Calculated properties

At the LAK ΔSCF on r2SCAN geometries level, a Ga atom (neighbours O at 1.83, 1.83 and 1.84 Å; H at 1.64 Å; nearest metal Zn at 2.93 Å; 1.64 Å from the defect) at an O vacancy holding one H (charge +1; as H on metal; the missing O was bonded to 1 Ga and 3 Zn; nearest metals Ga at 1.8 Å, Zn at 2.1 Å, Zn at 2.3 Å, Zn at 2.8 Å and Zn at 2.9 Å) in amorphous InGaZnO4 quenched at 270 K/ps (remark: not checked against measurements; a learned potential made the glass; without the cell's charged background, about 0.2 eV higher per unit of positive charge) shows a ΔEB(Ga 2p) with respect to the pristine-film Ga average of -0.17 eV.
According to HSE06 ΔSCF on r2SCAN geometries, a Ga atom (neighbours O at 1.81, 1.86, 1.87 and 2.00 Å; nearest metal Ga at 2.88 Å; 2.45 Å from the defect) at an O vacancy (charge +2; the missing O was bonded to 1 In and 2 Ga; nearest metals Ga at 2.4 Å, In at 2.5 Å, Ga at 2.9 Å, Ga at 2.9 Å and Ga at 3.3 Å) in amorphous In-Ga-Zn-O (In:Ga:Zn = 1:4:1) (remark: not checked against measurements; a learned potential made the glass; without the cell's charged background, about 0.2 eV higher per unit of positive charge) has a ΔEB(Ga 2p) with respect to the pristine-film Ga average of 0.96 eV.
At the LAK ΔSCF on r2SCAN geometries level, a Ga atom (with a share of the trapped electrons; neighbours O at 1.89, 1.89 and 1.98 Å; nearest metal Zn at 2.38 Å; 2.68 Å from the defect) at interstitial H (charge -1; as a hydroxyl; nearest metals Ga at 2.3 Å, Zn at 2.4 Å, Ga at 2.7 Å, Ga at 2.8 Å and Zn at 2.9 Å) in amorphous Ga-Zn oxide (Ga:Zn = 1:2) (remark: not checked against measurements; a learned potential made the glass; metals trap two of the electrons, and in HSE06 such forms are almost never as stable as charge +1; without the cell's charged background, about 0.2 eV higher per unit of positive charge) shows a ΔEB(Ga 2p) with respect to the pristine-film Ga average of -0.96 eV.
According to r2SCAN ΔSCF, a metal with a share of the trapped electrons at interstitial H (charge -1; with two electrons trapped on metals) in amorphous In-Ga-Zn oxide (In:Ga:Zn = 1:3:6) (remark: not checked against measurements; a learned potential made the glass; without the cell's charged background, about 0.2 eV higher per unit of positive charge; some sites include a lasting rearrangement of the glass; most sites are probably less stable than at charge +1) has a Ga 2p BE shift vs. the defect-free film's Ga mean (average of 5 Ga sites) of -0.38 eV, a lower end of the range of Ga 2p binding-energy shifts ΔEb at 5 Ga sites (zero at the Ga mean of the film without defects) of -0.48 eV and a highest Ga 2p core-level shift among 5 Ga sites, relative to the mean Ga 2p binding energy of the defect-free film of -0.31 eV.
According to LAK ΔSCF on r2SCAN geometries, a Ga atom (neighbours O at 1.87, 1.89 and 1.90 Å; H at 1.55 Å; nearest metal In at 3.02 Å; 1.55 Å from the defect) at interstitial H (charge -1; as H on metal; nearest metals Ga at 1.5 Å, In at 3.0 Å, In at 3.0 Å, Ga at 3.1 Å and Ga at 3.2 Å) in indium gallium oxide (amorphous, 1 In per 2 Ga) (remark: not checked against measurements; a learned potential made the glass; usually not the lowest form at this charge; without the cell's charged background, about 0.2 eV higher per unit of positive charge) has a ΔEB(Ga 2p) with respect to the pristine-film Ga average of 0.01 eV.
According to r2SCAN ΔSCF, a metal with a share of the trapped electrons at an O vacancy (charge 0) in amorphous In-Ga-Zn oxide (In:Ga:Zn = 1:3:2) (remark: not checked against measurements; a learned potential made the glass) has a Ga 2p BE shift vs. the defect-free film's Ga mean (average of 23 Ga sites) of -0.35 eV, a lower end of the range of Ga 2p binding-energy shifts ΔEb at 23 Ga sites (zero at the Ga mean of the film without defects) of -0.77 eV, a highest Ga 2p core-level shift among 23 Ga sites, relative to the mean Ga 2p binding energy of the defect-free film of 0.25 eV, a 1-standard-deviation spread of the Ga 2p XPS chemical shift over the 23 sites at which that atom is gallium of 0.23 eV, an In 3d BE shift vs. the defect-free film's In mean (average of 7 In sites) of -0.28 eV and a lower end of the range of In 3d binding-energy shifts ΔEb at 7 In sites (zero at the In mean of the film without defects) of -0.61 eV.
At the r2SCAN ΔSCF level, Ru on Ga's site in wurtzite GaN (P63mc) (charge +1, atom: Ga with 4 N at 1.93 to 1.98 Å, 3.2 Å from the defect) (remark: such values missed their lab check, which had only other elements) shows a Ga 2p core-level binding energy shift from the defect-free crystal of 0.39 eV, an initial-state component of the gallium 2p XPS chemical shift, referenced to the defect-free host of 0.47 eV and a final-state relaxation contribution to the Ga 2p BE shift from the perfect-lattice value of -0.08 eV.
At the LAK ΔSCF on r2SCAN geometries level, a Ga atom (neighbours O at 1.80, 1.85 and 1.93 Å; H at 1.59 Å; nearest metal Ga at 2.72 Å; 1.59 Å from the defect) at an O vacancy holding one H (charge +1; as H on metal; the missing O was bonded to 3 Ga; nearest metals Ga at 1.8 Å, Ga at 2.2 Å, Ga at 2.3 Å, Ga at 2.8 Å and Ga at 3.4 Å) in indium gallium oxide (amorphous, 1 In per 5 Ga) (remark: not checked against measurements; a learned potential made the glass; without the cell's charged background, about 0.2 eV higher per unit of positive charge) shows a ΔEB(Ga 2p) with respect to the pristine-film Ga average of 0.24 eV.
According to r2SCAN ΔSCF, an As vacancy defect next to an interstitial H atom in zinc-blende gallium arsenide (F-43m) (charge 0, atom: Ga with 3 As at 2.49 to 2.69 Å and 1 Ga at 2.79 Å, 2.0 Å from the defect) (remark: such values missed their lab check, which had only other elements; one k-point can split like atoms by about 0.3 eV) has a Ga 2p core-level binding energy shift from the defect-free crystal of -0.22 eV, an initial-state component of the gallium 2p XPS chemical shift, referenced to the defect-free host of -0.11 eV and a final-state relaxation contribution to the Ga 2p BE shift from the perfect-lattice value of -0.11 eV.
At the LAK ΔSCF on r2SCAN geometries level, a Ga atom (neighbours O at 1.84, 1.92, 1.97 and 2.02 Å; H at 1.71 Å; nearest metal Ga at 2.87 Å; 1.7 Å from the defect) at an O vacancy holding one H (charge +1; as H on metal; the missing O was bonded to 3 Ga; nearest metals Ga at 1.7 Å, Ga at 1.9 Å, Ga at 2.5 Å, Ga at 3.1 Å and Ga at 3.5 Å) in Ga2O3 (amorphous) (remark: not checked against measurements; a learned potential made the glass; without the cell's charged background, about 0.2 eV higher per unit of positive charge) shows a ΔEB(Ga 2p) with respect to the pristine-film Ga average of 0.55 eV.
At the r2SCAN ΔSCF level, the metal atom (of those within 4 Å) whose 1s level changes most at an O vacancy (charge +2) in amorphous In-Ga-Zn-O (In:Ga:Zn = 1:2:1) (remark: not checked against measurements; a learned potential made the glass; without the cell's charged background, about 0.2 eV higher per unit of positive charge; some sites include a lasting rearrangement of the glass) shows a Ga 2p BE shift vs. the defect-free film's Ga mean (average of 7 Ga sites) of 0.61 eV, a lower end of the range of Ga 2p binding-energy shifts ΔEb at 7 Ga sites (zero at the Ga mean of the film without defects) of 0.18 eV, a highest Ga 2p core-level shift among 7 Ga sites, relative to the mean Ga 2p binding energy of the defect-free film of 1.11 eV, an In 3d BE shift vs. the defect-free film's In mean (average of 4 In sites) of 0.18 eV, a lower end of the range of In 3d binding-energy shifts ΔEb at 4 In sites (zero at the In mean of the film without defects) of -0.14 eV and a highest In 3d core-level shift among 4 In sites, relative to the mean In 3d binding energy of the defect-free film of 0.79 eV.
According to r2SCAN ΔSCF, a Ga atom (neighbours O at 1.82, 1.83, 1.84 and 1.89 Å; nearest metal Ga at 3.04 Å) in amorphous In-Ga-Zn oxide (In:Ga:Zn = 4:2:3) (defect-free, quenched sample 4) (remark: not checked against measurements; a learned potential made the glass) has a ΔEB(Ga 2p) with respect to the pristine-film Ga average of -0.11 eV.
At the HSE06 ΔSCF on r2SCAN geometries level, a Ga atom (neighbours O at 1.79, 1.87 and 1.87 Å; H at 1.60 Å; nearest metal In at 3.04 Å; 1.6 Å from the defect) at an O vacancy holding one H (charge +1; as H on metal; the missing O was bonded to 2 In and 1 Ga; nearest metals Ga at 1.7 Å, In at 2.1 Å, In at 3.3 Å, In at 3.5 Å and Ga at 3.6 Å) in amorphous In-Ga-Zn oxide (In:Ga:Zn = 2:3:1) (remark: not checked against measurements; a learned potential made the glass; without the cell's charged background, about 0.2 eV higher per unit of positive charge) shows a ΔEB(Ga 2p) with respect to the pristine-film Ga average of 0.22 eV.
According to HSE06 ΔSCF on r2SCAN geometries, a Ga atom (neighbours O at 1.82, 1.83 and 1.86 Å; H at 1.73 Å; nearest metal Zn at 2.99 Å; 1.73 Å from the defect) at an O vacancy holding one H (charge -1; as H on metal; the missing O was bonded to 1 In, 1 Ga and 2 Zn; nearest metals Zn at 1.9 Å, Ga at 1.9 Å, Zn at 2.4 Å, In at 3.2 Å and Ga at 3.4 Å) in amorphous In-Ga-Zn-O (In:Ga:Zn = 3:1:2) (remark: not checked against measurements; a learned potential made the glass; it may ionize in a larger cell; metals trap two of the electrons, and in HSE06 such forms are almost never as stable as charge +1; without the cell's charged background, about 0.2 eV higher per unit of positive charge) has a ΔEB(Ga 2p) with respect to the pristine-film Ga average of 0.58 eV.
At the HSE06 ΔSCF on r2SCAN geometries level, a Ga atom (with a share of the trapped electrons; neighbours O at 1.90, 1.93 and 2.14 Å; nearest metal Ga at 2.55 Å; 1.46 Å from the defect) at an O vacancy (charge 0; the missing O was bonded to 2 Ga and 1 Zn; nearest metals Ga at 1.5 Å, Ga at 1.8 Å, Ga at 3.2 Å, Zn at 3.3 Å and Zn at 3.4 Å) in amorphous In-Ga-Zn-O (In:Ga:Zn = 1:1:2) (remark: not checked against measurements; a learned potential made the glass; includes a lasting rearrangement of the glass) shows a ΔEB(Ga 2p) with respect to the pristine-film Ga average of -0.06 eV.
According to HSE06 ΔSCF on r2SCAN geometries, a Ga atom (neighbours O at 1.82, 1.88, 1.94, 2.00 and 2.01 Å; nearest metal Ga at 2.99 Å; 2.38 Å from the defect) at interstitial H (charge +1; as a hydroxyl; nearest metals Ga at 2.4 Å, Ga at 2.5 Å, In at 2.5 Å, In at 2.6 Å and Ga at 3.1 Å) in indium gallium oxide (amorphous, 1 In per 1 Ga) (remark: not checked against measurements; a learned potential made the glass; without the cell's charged background, about 0.2 eV higher per unit of positive charge) has a ΔEB(Ga 2p) with respect to the pristine-film Ga average of 0.10 eV.